Simulation summary

rev-vdW-DF2 gives MoF6 on clean Ta(110) (adsorbed without dissociation, 0.81/nm²) (remark: partly dissociated, with a bond stretched by over 18%; at best metastable, as a reacted form is lower in r2SCAN+rVV10) a shortest bond from adsorbate F to surface Ta of 2.08 Å.